Calculated properties

Crystal & Space group & System & Theory & Near-Fermi-level density of states (DOS, window half-width ≈ 0.2 eV) [states/eV per atom] \\
\hline
La2Cu2O5 (100) & Pbam & 10.8 Å film & r2SCAN+SOC & 0.358 \\